First-principles data

Compound & Symmetry & Functional & Result \\
\hline
FeCaSi2O6 & #2 & r2SCAN+U & electrons per atom (filled shells, Fe 3d) 6.2; band centre from the valence band top (filled shells, Fe 3d) -3.35 eV; electrons per atom (filled shells, Si 3p) 0.9; band centre from the valence band top (filled shells, Si 3p) -6.43 eV; electrons per atom (filled shells, O 2p) 5.2; band centre from the valence band top (filled shells, O 2p) -4.69 eV \\
Ba5GaRh2O11 (barium gallium rhodium oxide) & #62 & r2SCAN & effective density of valence states at 300 K 2.8e+20 per cm³; distance to the next valence band of its spin 0.00 eV; distance to the valence top of the other spin 0.34 eV \\
KTl5Cl6 (potassium thallium chloride) & #12 & r2SCAN + SOC & valence spin splitting 0.00 meV; valence spin splitting coefficient α 0.00 eV Å; conduction spin splitting 0.00 meV; conduction spin splitting coefficient α 0.00 eV Å \\
ScAgIn & P63/mmc & r2SCAN & elastic constant (C11) 165 GPa; elastic constant (C12) 66.7 GPa; elastic constant (C13) 46.4 GPa; elastic constant (C33) 109 GPa; elastic constant (C44) 33.5 GPa \\
AlCsH5As3O12 & #9 & r2SCAN & formation energy -1.56 eV per atom \\
Mg-Rh compound Mg8Rh & #139 & r2SCAN & mean Bader charge (Rh) -5.56 e \\
KCa2ReN4 & Pmn21 & r2SCAN & hole mass (along a) 7.2 m_e; hole mass (along c) 8.1 m_e; hole mass (along b) 16 m_e \\
BaNi2Ge (barium nickel germanide) & #59 & r2SCAN & electrons per atom (filled shells, Ba 5p) 6.0; band centre from the Fermi level (filled shells, Ba 5p) -14.09 eV; electrons per atom (filled shells, Ni 3d) 9.0; band centre from the Fermi level (filled shells, Ni 3d) -1.92 eV; electrons per atom (filled shells, Ge 4s) 1.5; band centre from the Fermi level (filled shells, Ge 4s) -9.37 eV \\